Computed values

| formula | space group | case | method | result |
|---|---|---|---|---|
| La<sub>4</sub>N<sub>2</sub>S<sub>3</sub> | C2/c, monoclinic | uniaxially strained by +3% along [010], zero transverse strain | PBEsol+D3(BJ) | theoretical direct gap E<sub>g</sub>,dir 1.755 eV |
| In<sub>2</sub>Al<sub>2</sub>N<sub>3</sub>P | Cm, monoclinic | +1.5% strain applied along the [001] axis | hybrid DFT (HSE06) | atomic volume 15.1 Å^3/atom |
| NbWSSe<sub>3</sub> | P3m1, trigonal | P = 8 GPa | HSE06+D3(BJ) | atomic volume 17.4 Å^3/atom |
| ZnSnF6 | P312 | - | r2SCAN+D3(BJ) | electron effective mass m* 0.50 m_e |
| Ga<sub>2</sub>S<sub>2</sub>Se | I4<sub>1</sub>md, tetragonal | - | DFT (PBEsol) | atomic volume 24.4 Å^3/atom |
| Cs<sub>2</sub>Ag<sub>2</sub>ZrS<sub>3</sub>Se | P1, triclinic | - | DFT (r2SCAN) | bulk elastic modulus 24 GPa |
| Na<sub>2</sub>BaSiTe<sub>4</sub> | I-42m, tetragonal | - | DFT (r2SCAN) | electron effective mass m* 0.39 m_e |
| LaAuGe | P-6m2, hexagonal | - | PET-OMat-S (machine-learned potential) | lowest Γ-point phonon frequency excluding acoustic modes (imaginary reported as negative) -30.59 cm^-1 |